Computed values

When Ge₆LuMn₆ in P6/mmm is calculated with r2SCAN, the formation energy from the elements is -0.28 eV per atom.

When LiSbSr in Pnma is calculated with HSE06+D3, the formation energy from the elements is -1.17 eV per atom.